We ran r²SCAN on LaSrON [P4/mmm] and found that its 2p orbital population per N atom (occupied states) is 4.2 and its centroid of the occupied N 2p PDOS (E$_{VBM}$ = 0) is -1.39 eV. When Fe$_{3}$Ti$_{2}$Ge$_{2}$ [R3m] is calculated with r²SCAN, the 4p orbital population per Ge atom (occupied states) is 3.2 and the centroid of the occupied Ge 4p PDOS (E$_{F}$ = 0) is -3.76 eV. When Al$_{5}$GaMn$_{4}$ [C2/m] is calculated with r²SCAN, the 3p orbital population per Al atom (occupied states) is 2.3 and the centroid of the occupied Al 3p PDOS (E$_{F}$ = 0) is -3.50 eV. When AlInLa$_{3}$ [Cmcm] is calculated with r²SCAN, the 5d orbital population per La atom (occupied states) is 2.2, the centroid of the occupied La 5d PDOS (E$_{F}$ = 0) is -1.47 eV, the 4f orbital population per La atom (occupied states) is 0.1, the centroid of the occupied La 4f PDOS (E$_{F}$ = 0) is -0.82 eV, the 5s orbital population per In atom (occupied states) is 1.2 and the centroid of the occupied In 5s PDOS (E$_{F}$ = 0) is -5.45 eV.